First-principles data

Within B2GP-PLYP-D3(BJ)//ωB97X-D3(BJ), the gas-phase dissociation SiH(NHtBu) → Si(NHtBu) + H (remark: not checked against measurements) is found to have a bond strength (BDE, 0 K) of 3.12 eV.
Within r2SCAN+rVV10//rev-vdW-DF2, the CH3C(O)NCH2* + O* → CH3C(O)NCH* + OH* step on the (111) surface of Ni (remark: not checked against measurements) is found to have a reaction energy with each species adsorbed separately of 0.14 eV.